First-principles data

According to HLE17, the (100) tetragonal Cs₄Cl₃Br surface [I4/mmm] (d_slab = 10.5 Å) has a VBM depth below vacuum of 6.84 eV.

At the DFT (PBEsol) level, the (010) monoclinic PdBa₂PH surface [P2₁/m] (d_slab = 4.4 Å) shows a VBM depth below vacuum of 2.78 eV.

According to TPSS, the (010) surface of RbK2Cl3 [Immm] (9.5 Å film) has a VBM depth below vacuum of 6.16 eV.

At the HISS level, a (100) film of InP (approximately 14 Å thick, with N on the outermost P sites) shows a VBM depth below vacuum of 5.40 eV.